Calculated properties

[DFT (r2SCAN)] ZrTi3Pd12 (P4/mmm), neutral Pd vacancy (site 3 of 5), 32-atom cell, from the pure elements: defect formation energy = 2.28 eV
[HSE06+D3(BJ)] Nb2W2S3Se5 (#6), neutral S(Se) (site 5 of 5), vs. pure elements, 24 atoms/cell (remark: doubtful: it includes the strain energy of another functional's geometry): defect formation energy = -0.38 eV
[hybrid DFT (HSE06)] Rb3NiO2 (#92), neutral V(Rb) (4-fold site), vs. pure elements, 24 atoms/cell (remark: doubtful: it includes the strain energy of another functional's geometry): defect formation energy = 0.70 eV
[optB88-vdW] HfTiS2Se2 (#12), neutral V(S), vs. pure elements, 36 atoms/cell (remark: doubtful: it includes the strain energy of another functional's geometry): defect formation energy = 3.14 eV
[BEEF-vdW] GdCu4In (F-43m), neutral Gd vacancy, 24-atom cell, from the pure elements: defect formation energy = 2.44 eV
[DFT (r2SCAN)] Hf2Pd9Bi (P4/mmm), neutral Bi-on-Pd antisite (site 1 of 4), 24-atom cell, from the pure elements (remark: doubtful: the cell, or its vacuum, may be too small for this result): defect formation energy = 2.57 eV
[rVV10] SnCl2 (stannous chloride) (#12), neutral V(Sn) (5-fold site), Cl-rich environment, 27 atoms per supercell: defect formation energy = -1.52 eV
[hybrid DFT (HSE06)] Ga4AsSb3 (#8), neutral Sb(i), vs. pure elements, 32 atoms/cell (remark: doubtful: it includes the strain energy of another functional's geometry): defect formation energy = 3.67 eV
[PET-OMat-S (machine-learned potential)] Ba2InGa3 (#69), neutral V(Ga) (site 2 of 2), vs. pure elements, 24 atoms/cell: defect formation energy = 1.30 eV
[SevenNet-0 (machine-learned potential)] Ti4VCrN6 (#12), neutral v(N) (next to 1 Cr, 3 Ti and 2 V), vs. pure elements, 24 atoms/cell: defect formation energy = 1.50 eV
[MS0] SrMg2WN4 (#31), neutral V(Mg), vs. pure elements, 32 atoms/cell (remark: doubtful: it includes the strain energy of another functional's geometry): defect formation energy = 5.69 eV
[DFT (r2SCAN)] Mg2YSnN (P4/mmm), neutral Sn vacancy, 30-atom cell, from the pure elements: defect formation energy = 3.30 eV
[MACE-MPA-0 (machine-learned potential)] GaAlNAs (Cm), neutral Al-on-As antisite (next to 1 Al and 3 Ga), 36-atom cell, from the pure elements (remark: doubtful: it relaxed to a cell whose proportions differ from the given one's by over 8%): defect formation energy = 0.82 eV
[MACE-MPA-0 (machine-learned potential)] MgPb3S3Se (#160), neutral V(Pb) (site 2 of 3), vs. pure elements, 32 atoms/cell: defect formation energy = 1.41 eV
[DFT (r2SCAN)] La2Au3Al4Si2 (Cmmm), neutral La interstitial, 33-atom cell, from the pure elements: defect formation energy = 2.64 eV
[AM05] FeSeS (#198), neutral V(Se), vs. pure elements, 24 atoms/cell (remark: doubtful: it includes the strain energy of another functional's geometry): defect formation energy = 4.04 eV
[MACE-MPA-0 (machine-learned potential)] YbAgO2 (R-3m), neutral H interstitial, 28-atom cell, from the pure elements: defect formation energy = -2.36 eV
[hybrid DFT (HSE06)] TiNi2Si2 (#139), neutral Ti(Si), vs. pure elements, 25 atoms/cell (remark: doubtful: it includes the strain energy of another functional's geometry): defect formation energy = 2.24 eV
[DFT-PBEsol] ScAl5N6 (#115), neutral H(i), vs. pure elements, 48 atoms/cell: defect formation energy = 1.42 eV
[DFT-PBEsol] Al2S3 (aluminum sulfide) (#109), neutral V(S) (2-fold site), S-rich environment, 40 atoms per supercell: defect formation energy = 3.03 eV
[hybrid DFT (HSE06)] KBiSe2 (R3m), neutral Se vacancy (site 2 of 2), 28-atom cell, from the pure elements (remark: doubtful: it includes the strain energy of another functional's geometry): defect formation energy = 2.34 eV
[hybrid DFT (HSE06)] GaAl2N2P (#1), neutral V(Al) (site 2 of 4), vs. pure elements, 24 atoms/cell (remark: doubtful: it includes the strain energy of another functional's geometry): defect formation energy = 4.14 eV
[DFT (r2SCAN)] Pt2Pd9Cu (#123), neutral N(i), vs. pure elements, 48 atoms/cell: defect formation energy = 1.71 eV
[DFT-PBEsol] MgY3Ni8 (#8), neutral V(Y) (next to 3 Mg, 12 Ni and 1 Y), vs. pure elements, 36 atoms/cell (remark: doubtful: it relaxed to a cell whose proportions differ from the given one's by over 8%): defect formation energy = 2.48 eV
[DFT (r2SCAN)] KBaVF6 (#156), neutral Cu(i), vs. pure elements, 27 atoms/cell: defect formation energy = 3.22 eV
[hybrid DFT (HSE06)] WTiMo2Te8 (#187), neutral V(W), vs. pure elements, 48 atoms/cell (remark: doubtful: it includes the strain energy of another functional's geometry): defect formation energy = 3.11 eV
[hybrid DFT (HSE06)] MgSc5Se6 (#12), neutral Se(i), vs. pure elements, 36 atoms/cell (remark: doubtful: it includes the strain energy of another functional's geometry): defect formation energy = 1.59 eV
[SevenNet-l3i5 (machine-learned potential)] ScZn2BiO6 (#146), neutral V(O) (site 2 of 2), vs. pure elements, 40 atoms/cell: defect formation energy = 1.98 eV
[DFT (r2SCAN)] Zr2RuPd (#123), neutral Zr(Pd), vs. pure elements, 32 atoms/cell: defect formation energy = 2.01 eV
[SevenNet-0 (machine-learned potential)] Ti3Co4Ni2Al3 (#99), neutral Co(Ni) (13-fold site), vs. pure elements, 48 atoms/cell: defect formation energy = -0.03 eV
[hybrid DFT (HSE06)] La3AuAl3Si2 (#157), neutral V(Al), vs. pure elements, 27 atoms/cell (remark: doubtful: it includes the strain energy of another functional's geometry): defect formation energy = 0.82 eV
[PET-MAD-S 1.6 (machine-learned potential)] Y3Cu9Al2 (C2/m), neutral Al-on-Cu antisite (10-fold site), 28-atom cell, from the pure elements: defect formation energy = -0.55 eV